{"compound": "(CH₃)₃CNH₂/Cu(111)", "method": "rev-vdW-DF2", "nearest surface Cu distance from adsorbate N [Å]": 2.13, "r_max(C–C), adsorbate-internal bonds [Å]": 1.54, "C-N bond length of the adsorbed species [Å]": 1.50}